Computed values

[HSEsol] cubic NiO, (001) in-plane biaxial strain of +1.6%, no out-of-plane cell relaxation (remark: not the ground state): magnetization M = 1.00 μ_B/atom
[r2SCAN meta-GGA] V2FePt9 (P4/mmm): magnetization M = 0.62 μ_B/atom
[r2SCAN meta-GGA] trigonal NiO9Sb2Sr3 (P-3m1): magnetization M = 0.13 μ_B/atom
[WC] hexagonal Co3Pd (P-6m2): magnetization M = 1.35 μ_B/atom